First-principles data

- alpha-AlF3, point defect O_{F}, 1 out of 24: GW (G0W0@r²SCAN) theoretical occupied-unoccupied gap 6.503 eV